First-principles data

formula  system  functional  remark  result
loss of one H atom from adsorbed CoH(PF3)4 to the Al/Co-terminated CoAl(110) surface, leaving Co(PF3)4* and H*  -  harmonic transition-state theory on rev-vdW-DF2  this method missed its lab check on barriers  log10(k_1/s⁻¹), forward step, T = 200 °C 11.1; log10(k_1/s⁻¹), forward step, T = 300 °C 11.5; log10(k_1/s⁻¹), forward step, T = 400 °C 11.8; log10 of the backward rate constant in site⁻¹ s⁻¹ at 300 °C and unit coverages -2.6; reactive sticking coefficient at 300 °C (log10) -1.9
the reaction RuH(PF2)* → RuH* + PF2* on Ru(0001)  -  harmonic transition-state theory on optB88-vdW//rev-vdW-DF2  the same calculation in rev-vdW-DF2 missed its lab check on barriers  log10(k_1/s⁻¹), forward step, T = 200 °C 8.2; log10(k_1/s⁻¹), forward step, T = 300 °C 9.0; log10(k_1/s⁻¹), forward step, T = 400 °C 9.6; log10 of the backward rate constant in site⁻¹ s⁻¹ at 300 °C and unit coverages 10.4
the reaction Al(CH3)ClF* → Al(CH3)Cl* + F* on Al/Ir-terminated IrAl(110)  -  harmonic transition-state theory on r2SCAN+rVV10//rev-vdW-DF2  the same calculation in rev-vdW-DF2 missed its lab check on barriers  log10(k_1/s⁻¹), forward step, T = 200 °C 2.7; log10(k_1/s⁻¹), forward step, T = 300 °C 4.7; log10(k_1/s⁻¹), forward step, T = 400 °C 6.1; log10 of the backward rate constant in site⁻¹ s⁻¹ at 300 °C and unit coverages 12.3; reactive sticking coefficient at 300 °C (log10) 0.0
loss of one H atom from adsorbed CH3CH2NHCH3 to the Ni/Si-terminated NiSi(111) surface, leaving CH3CHNHCH3* and H*  -  harmonic transition-state theory on r2SCAN+rVV10//rev-vdW-DF2  the same calculation in rev-vdW-DF2 missed its lab check on barriers; a much lower path may exist; no saddle was found on the path  log10(k_1/s⁻¹), forward step, T = 200 °C 1.3; log10(k_1/s⁻¹), forward step, T = 300 °C 3.7; log10(k_1/s⁻¹), forward step, T = 400 °C 5.5; log10 of the backward rate constant in site⁻¹ s⁻¹ at 300 °C and unit coverages -0.1; reactive sticking coefficient at 300 °C (log10) 0.0
SiCl3I* → SiCl3* + I* on the Si-terminated NbSi2(10-12) surface  -  harmonic transition-state theory on r2SCAN+rVV10//rev-vdW-DF2  the same calculation in rev-vdW-DF2 missed its lab check on barriers  log10(k_1/s⁻¹), forward step, T = 200 °C 9.3; log10(k_1/s⁻¹), forward step, T = 300 °C 9.9; log10(k_1/s⁻¹), forward step, T = 400 °C 10.3; log10 of the backward rate constant in site⁻¹ s⁻¹ at 300 °C and unit coverages -2.3; reactive sticking coefficient at 300 °C (log10) -2.2
Rh(PF3)2 + AlH3Cl → RhH(PF3)2 + AlH2Cl reaction with all species adsorbed on Al/Rh-terminated RhAl(110)  -  harmonic transition-state theory on optB88-vdW//rev-vdW-DF2  the same calculation in rev-vdW-DF2 missed its lab check on barriers; only an estimate, as no saddle converged  log10 of the forward rate constant in s⁻¹ at 200 °C, per site at unit coverages -5.8; log10 of the forward rate constant in s⁻¹ at 300 °C, per site at unit coverages -2.6; log10 of the forward rate constant in s⁻¹ at 400 °C, per site at unit coverages -0.3; log10 of the backward rate constant in site⁻¹ s⁻¹ at 300 °C and unit coverages -4.4
reaction Rh(acac)(CO)2* → Rh(CH3C(O)CHC(CH2)O)(CO)2* + H* on Si-terminated MnP-type RhSi(011) (axes b < a < c)  acac: acetylacetonate  harmonic transition-state theory on optB88-vdW//rev-vdW-DF2  the same calculation in rev-vdW-DF2 missed its lab check on barriers  log10(k_1/s⁻¹), forward step, T = 200 °C 10.5; log10(k_1/s⁻¹), forward step, T = 300 °C 10.9; log10(k_1/s⁻¹), forward step, T = 400 °C 11.2; log10 of the backward rate constant in site⁻¹ s⁻¹ at 300 °C and unit coverages 9.6; reactive sticking coefficient at 300 °C (log10) 0.0
elementary step WO2F2* + * → WO2F* + F* on tetragonal WSi2(112) with Si termination  -  harmonic transition-state theory on optB88-vdW//rev-vdW-DF2  the same calculation in rev-vdW-DF2 missed its lab check on barriers; the barrier may be too low, as DFT didn't follow the whole path  log10(k_1/s⁻¹), forward step, T = 200 °C 8.5; log10(k_1/s⁻¹), forward step, T = 300 °C 9.2; log10(k_1/s⁻¹), forward step, T = 400 °C 9.7; log10 of the backward rate constant in site⁻¹ s⁻¹ at 300 °C and unit coverages 2.4; reactive sticking coefficient at 300 °C (log10) 0.0
the reaction Ti(NH2)I3* → Ti(NH)I3* + H* on N/Ti-terminated TiN(100)  -  harmonic transition-state theory on optB88-vdW//rev-vdW-DF2  the same calculation in rev-vdW-DF2 missed its lab check on barriers  log10(k_1/s⁻¹), forward step, T = 200 °C 0.2; log10(k_1/s⁻¹), forward step, T = 300 °C 2.4; log10(k_1/s⁻¹), forward step, T = 400 °C 4.0; log10 of the backward rate constant in site⁻¹ s⁻¹ at 300 °C and unit coverages 6.2
the reaction IrCl3* + SiH3* → IrCl2* + SiH3Cl* on Si-terminated IrSi(011) (axes b < a < c)  -  harmonic transition-state theory on optB88-vdW//rev-vdW-DF2  the same calculation in rev-vdW-DF2 missed its lab check on barriers; a bond is so stretched that an adsorbate may be little more than its pieces; the path may rise further; the path may not begin at the reactant's pose; only an estimate, as no saddle converged  log10 of the forward rate constant in s⁻¹ at 200 °C, per site at unit coverages 8.2; log10 of the forward rate constant in s⁻¹ at 300 °C, per site at unit coverages 9.5; log10 of the forward rate constant in s⁻¹ at 400 °C, per site at unit coverages 10.4
reaction Al(N(CH3)2)(Cp)* → Al(Cp)* + N(CH3)2* on Al-terminated Al3Ta(110)  -  harmonic transition-state theory on optB88-vdW//rev-vdW-DF2  the same calculation in rev-vdW-DF2 missed its lab check on barriers  log10(k_1/s⁻¹), forward step, T = 200 °C 1.4; log10(k_1/s⁻¹), forward step, T = 300 °C 3.5; log10(k_1/s⁻¹), forward step, T = 400 °C 4.9; log10 of the backward rate constant in site⁻¹ s⁻¹ at 300 °C and unit coverages 6.8
reaction Al(iPr-amd)(C2H5)* → Al(iPr-amd)* + C2H5* on Al-terminated θ-CuAl2(001)  iPr-amd: N,N'-diisopropylacetamidinate  harmonic transition-state theory on RPBE//rev-vdW-DF2  the saddle has no imaginary mode on a rigid slab  log10(k_1/s⁻¹), forward step, T = 200 °C 1.9; log10(k_1/s⁻¹), forward step, T = 300 °C 3.7; log10(k_1/s⁻¹), forward step, T = 400 °C 5.0; log10 of the backward rate constant in site⁻¹ s⁻¹ at 300 °C and unit coverages 5.1
fragmentation of surface-bound CNH2 into surface-bound NH2 and a carbon adatom on the (001) face of beta-Mo2N terminated by molybdenum and nitrogen  -  harmonic transition-state theory on RPBE//rev-vdW-DF2  -  log10(k_1/s⁻¹), forward step, T = 200 °C 8.1; log10(k_1/s⁻¹), forward step, T = 300 °C 9.0; log10(k_1/s⁻¹), forward step, T = 400 °C 9.7; log10 of the backward rate constant in site⁻¹ s⁻¹ at 300 °C and unit coverages 1.4
the reaction W(CH3)4* → W(CH3)3* + CH3* on W(110)  -  harmonic transition-state theory on RPBE//rev-vdW-DF2  -  log10(k_1/s⁻¹), forward step, T = 200 °C 12.6; log10(k_1/s⁻¹), forward step, T = 300 °C 12.7; log10(k_1/s⁻¹), forward step, T = 400 °C 12.7; log10 of the backward rate constant in site⁻¹ s⁻¹ at 300 °C and unit coverages 4.4
bond scission of adsorbed CH3CH2NHCH3 that gives CH3CHNHCH3* and H* on iridium (111)  -  harmonic transition-state theory on RPBE//rev-vdW-DF2  -  log10(k_1/s⁻¹), forward step, T = 200 °C 5.4; log10(k_1/s⁻¹), forward step, T = 300 °C 6.7; log10(k_1/s⁻¹), forward step, T = 400 °C 7.7; log10 of the backward rate constant in site⁻¹ s⁻¹ at 300 °C and unit coverages 4.4; reactive sticking coefficient at 300 °C (log10) -8.5
reaction SiI* → I* + Si* on Si/Ti-terminated C54-TiSi2(131) (axes a < b < c)  -  harmonic transition-state theory on rev-vdW-DF2  this method missed its lab check on barriers; the surface itself rearranges  log10(k_1/s⁻¹), forward step, T = 200 °C 10.3; log10(k_1/s⁻¹), forward step, T = 300 °C 10.8; log10(k_1/s⁻¹), forward step, T = 400 °C 11.1
reaction Ti(CH3CH(CH2)CH3)Cl3* → Ti(CH3C(CH2)CH3)Cl3* + H* on Al-terminated γ-TiAl(110)  -  harmonic transition-state theory on optB88-vdW//rev-vdW-DF2  the same calculation in rev-vdW-DF2 missed its lab check on barriers; further bonds break past the saddle  log10(k_1/s⁻¹), forward step, T = 200 °C 6.4; log10(k_1/s⁻¹), forward step, T = 300 °C 7.6; log10(k_1/s⁻¹), forward step, T = 400 °C 8.4; log10 of the backward rate constant in site⁻¹ s⁻¹ at 300 °C and unit coverages 8.4
the reaction Al(MeCp)I* → Al(MeCp)* + I* on Al/Sc-terminated Al3Sc(111)  -  harmonic transition-state theory on RPBE//rev-vdW-DF2  an adsorbate has partly split  log10(k_1/s⁻¹), forward step, T = 200 °C 12.4; log10(k_1/s⁻¹), forward step, T = 300 °C 12.4; log10(k_1/s⁻¹), forward step, T = 400 °C 12.4
bond scission of adsorbed CH3CHO that gives CH3CO* and H* on copper (111)  -  harmonic transition-state theory on RPBE//rev-vdW-DF2  the reactant is unbound in this method, so this means little  log10(k_1/s⁻¹), forward step, T = 200 °C 1.8; log10(k_1/s⁻¹), forward step, T = 300 °C 3.6; log10(k_1/s⁻¹), forward step, T = 400 °C 4.9
decomposition of adsorbed MoOCl3 to adsorbed MoCl3 and adsorbed O on the silicon-terminated (10-11) face of hexagonal MoSi2  -  harmonic transition-state theory on RPBE//rev-vdW-DF2  the surface itself rearranges  log10(k_1/s⁻¹), forward step, T = 200 °C 4.5; log10(k_1/s⁻¹), forward step, T = 300 °C 5.9; log10(k_1/s⁻¹), forward step, T = 400 °C 6.9; log10 of the backward rate constant in site⁻¹ s⁻¹ at 300 °C and unit coverages 4.2; reactive sticking coefficient at 300 °C (log10) -2.5
SiF2CH3* → CH3* + SiF2* on Si-terminated Mo3Si(110)  -  harmonic transition-state theory on optB88-vdW//rev-vdW-DF2  the same calculation in rev-vdW-DF2 missed its lab check on barriers  log10(k_1/s⁻¹), forward step, T = 200 °C 3.9; log10(k_1/s⁻¹), forward step, T = 300 °C 5.4; log10(k_1/s⁻¹), forward step, T = 400 °C 6.4; log10 of the backward rate constant in site⁻¹ s⁻¹ at 300 °C and unit coverages 6.6
loss of one I atom from adsorbed SiF2I to the Co/Si-terminated CoSi(100) surface, leaving SiF2* and I*  -  harmonic transition-state theory on optB88-vdW//rev-vdW-DF2  the same calculation in rev-vdW-DF2 missed its lab check on barriers  log10(k_1/s⁻¹), forward step, T = 200 °C 10.9; log10(k_1/s⁻¹), forward step, T = 300 °C 11.3; log10(k_1/s⁻¹), forward step, T = 400 °C 11.5; log10 of the backward rate constant in site⁻¹ s⁻¹ at 300 °C and unit coverages 12.2
reaction Ta((CH3)3CN)(N(CH3)2)(NH3)* → Ta((CH3)3CN)(HN(CH3)2)(NH2)* on N-terminated ε-TaN(10-11)  -  harmonic transition-state theory on r2SCAN+rVV10//rev-vdW-DF2  the same calculation in rev-vdW-DF2 missed its lab check on barriers  log10(k_1/s⁻¹), forward step, T = 200 °C -2.5; log10(k_1/s⁻¹), forward step, T = 300 °C 0.2; log10(k_1/s⁻¹), forward step, T = 400 °C 2.1; decadic logarithm of the backward rate coefficient in s⁻¹ at 300 °C -0.9
N(CH3)3 loss from AlH2(N(CH3)3)* to give AlH2* + N(CH3)3* on RuAl(100) (Al-terminated)  -  harmonic transition-state theory on optB88-vdW//rev-vdW-DF2  the same calculation in rev-vdW-DF2 missed its lab check on barriers; the barrier may be too low, as DFT didn't follow the whole path  log10(k_1/s⁻¹), forward step, T = 200 °C 6.4; log10(k_1/s⁻¹), forward step, T = 300 °C 7.6; log10(k_1/s⁻¹), forward step, T = 400 °C 8.4; log10 of the backward rate constant in site⁻¹ s⁻¹ at 300 °C and unit coverages 5.5
reaction MoO2Cl2* + B* → MoO2Cl* + BCl* on the Mo(110) surface  -  harmonic transition-state theory on r2SCAN+rVV10//rev-vdW-DF2  the same calculation in rev-vdW-DF2 missed its lab check on barriers  log10 of the forward rate constant in s⁻¹ at 200 °C, per site at unit coverages 2.4; log10 of the forward rate constant in s⁻¹ at 300 °C, per site at unit coverages 4.2; log10 of the forward rate constant in s⁻¹ at 400 °C, per site at unit coverages 5.5; log10 of the backward rate constant in site⁻¹ s⁻¹ at 300 °C and unit coverages 7.2
CH3CH2CH2(ads) → CH3CH2CH(ads) + H(ads) on Si-terminated PtSi(011) (axes b < a < c)  -  harmonic transition-state theory on r2SCAN+rVV10//rev-vdW-DF2  the same calculation in rev-vdW-DF2 missed its lab check on barriers; the barrier may be too low, as DFT didn't follow the whole path  log10(k_1/s⁻¹), forward step, T = 200 °C -5.5; log10(k_1/s⁻¹), forward step, T = 300 °C -2.4; log10(k_1/s⁻¹), forward step, T = 400 °C -0.1; log10 of the backward rate constant in site⁻¹ s⁻¹ at 300 °C and unit coverages 3.3
the reaction CH3NH* → CH3N* + H* on Si-terminated TiSi(210) (axes b < c < a)  -  harmonic transition-state theory on r2SCAN+rVV10//rev-vdW-DF2  the same calculation in rev-vdW-DF2 missed its lab check on barriers  log10(k_1/s⁻¹), forward step, T = 200 °C 5.6; log10(k_1/s⁻¹), forward step, T = 300 °C 7.0; log10(k_1/s⁻¹), forward step, T = 400 °C 7.9; log10 of the backward rate constant in site⁻¹ s⁻¹ at 300 °C and unit coverages 1.2
CHCCH* → CHC* + CH* on Si-terminated CoSi2(111)  -  harmonic transition-state theory on RPBE//rev-vdW-DF2  -  log10(k_1/s⁻¹), forward step, T = 200 °C -1.1; log10(k_1/s⁻¹), forward step, T = 300 °C 1.3; log10(k_1/s⁻¹), forward step, T = 400 °C 3.0; log10 of the backward rate constant in site⁻¹ s⁻¹ at 300 °C and unit coverages 10.3
dissociation of SiHN(C(CH3)(NCH3))(CH3)* into Me-amd* and SiH* on Ni(111)  Me-amd: N,N'-dimethylacetamidinate  harmonic transition-state theory on optB88-vdW//rev-vdW-DF2  the same calculation in rev-vdW-DF2 missed its lab check on barriers  log10(k_1/s⁻¹), forward step, T = 200 °C 11.0; log10(k_1/s⁻¹), forward step, T = 300 °C 11.4; log10(k_1/s⁻¹), forward step, T = 400 °C 11.6; log10 of the backward rate constant in site⁻¹ s⁻¹ at 300 °C and unit coverages 10.6
reaction Rh(C2H4)(acac)* → Rh(acac)* + C2H4* on Rh(211)  acac: acetylacetonate  harmonic transition-state theory on r2SCAN+rVV10//rev-vdW-DF2  the same calculation in rev-vdW-DF2 missed its lab check on barriers; the slab's lower magnetic state isn't used  log10(k_1/s⁻¹), forward step, T = 200 °C 8.9; log10(k_1/s⁻¹), forward step, T = 300 °C 9.5; log10(k_1/s⁻¹), forward step, T = 400 °C 9.9; log10 of the backward rate constant in site⁻¹ s⁻¹ at 300 °C and unit coverages 5.6